{"formula": "NiAs-type aluminum phosphide", "case": "F interstitial defect (F_i)", "xc": "r2SCAN", "volume that one added F atom takes up [Å³]": 22.0, "change of the cell's net moment with one F atom added [μB]": 0.00}
{"formula": "yttrium silicide YSi3", "sg": "I4/mmm, tetragonal", "case": "F interstitial defect (F_i)", "xc": "r2SCAN", "volume that one added F atom takes up [Å³]": 14.7, "change of the cell's net moment with one F atom added [μB]": 0.00}
{"formula": "hafnium titanium nitride Hf12TiN7", "sg": "R-3, rhombohedral", "case": "F interstitial defect (F_i)", "xc": "r2SCAN", "volume that one added F atom takes up [Å³]": 3.4, "change of the cell's net moment with one F atom added [μB]": 0.00}
{"formula": "Nb4O5", "sg": "P42/nmc", "case": "interstitial F", "xc": "r2SCAN", "volume that one added F atom takes up [Å³]": 7.8, "change of the cell's net moment with one F atom added [μB]": 0.22}
{"formula": "nickel germanide Ni5Ge2", "sg": "P6_3cm, hexagonal", "case": "F interstitial defect (F_i)", "xc": "r2SCAN", "volume that one added F atom takes up [Å³]": 9.4, "change of the cell's net moment with one F atom added [μB]": 0.00}
{"formula": "CdNa2Ge2Se6", "sg": "Cc, monoclinic", "case": "F interstitial defect (F_i)", "xc": "r2SCAN+rVV10", "volume that one added F atom takes up [Å³]": 17.5, "change of the cell's net moment with one F atom added [μB]": 1}
{"formula": "nickel palladium silicide NiPdSi2", "sg": "P2_1/m, monoclinic", "case": "F interstitial defect (F_i)", "xc": "r2SCAN", "volume that one added F atom takes up [Å³]": 14.9, "change of the cell's net moment with one F atom added [μB]": 0.00}
{"formula": "CuGe12Si16P3", "sg": "P1, triclinic", "case": "F interstitial defect (F_i)", "xc": "r2SCAN", "volume that one added F atom takes up [Å³]": 7.1, "change of the cell's net moment with one F atom added [μB]": 0.00}
{"formula": "scandium silicide ScSi3", "sg": "Cmcm, orthorhombic", "case": "F interstitial defect (F_i)", "xc": "r2SCAN", "volume that one added F atom takes up [Å³]": 15.3, "change of the cell's net moment with one F atom added [μB]": 0.00}